Simulation summary

PBE predicts that a neutral N antisite on the As site (site 2 of 2) in trigonal In3NAs2 [P3m1] (pure-element reservoirs, 24-atom supercell) (remark: doubtful: it includes the strain energy of another functional's geometry) has a formation energy of 0.13 eV.

SevenNet-l3i5+D3(BJ) (machine-learned potential) predicts that a neutral Ag monovacancy in rhombohedral AgHF2 (silver bifluoride) [R-3m] (pure-element reservoirs, 52-atom supercell) has a formation energy of 0.33 eV.

MACE-MPA-0+D3(BJ) (machine-learned potential) gives a neutral O monovacancy (next to 2 Cd and 4 Mg) in tetragonal ZnCdMg6O8 [P4/mmm] (pure-element reservoirs, 32-atom supercell) a formation energy of 4.53 eV.

MACE-MPA-0 (machine-learned potential) predicts that a neutral Si self-interstitial in tetragonal NiCo3Si8 [I4/mmm] (pure-element reservoirs, 24-atom supercell) has a formation energy of 3.18 eV.

PBE+D3(BJ) gives a neutral Sb monovacancy in rhombohedral antimony selenide (35-atom simulation cell, Se-rich chemical potentials) a formation energy of 1.17 eV.

LDA gives a neutral Al monovacancy (13-fold site) in tetragonal Al3Co [P4/mmm] (32-atom simulation cell, Co-rich chemical potentials) a formation energy of 1.75 eV.

optB88-vdW gives a neutral Ti monovacancy in rhombohedral ordered Zr0.5Ti0.5N [R-3m] (pure-element reservoirs, 32-atom supercell) (remark: doubtful: it includes the strain energy of another functional's geometry) a formation energy of 3.59 eV.

SevenNet-0 (machine-learned potential) gives a neutral Ge monovacancy (site 1 of 8) in rhombohedral Ge4Si3 [R3m] (42-atom simulation cell, Ge-rich chemical potentials) a formation energy of 1.58 eV.

MACE-MPA-0 (machine-learned potential) gives a neutral N vacancy (site 1 of 4) in Ge3N4 [P31c] (28-atom cell, N-rich) a formation energy of 2.05 eV.

PET-OMat-S (machine-learned potential) predicts that a neutral Li vacancy in KLiHfN2 [Pmm2] (30-atom cell, from the pure elements) has a formation energy of 2.39 eV.

LDA gives a neutral Zr monovacancy (site 3 of 3) in trigonal Zr3CN2 [P-3m1] (pure-element reservoirs, 36-atom supercell) (remark: doubtful: it includes the strain energy of another functional's geometry) a formation energy of 4.42 eV.

PBE+D3(BJ) gives a neutral Se-on-Mo antisite in NbMoSe4 [Cm] (36-atom cell, from the pure elements) a formation energy of 3.35 eV.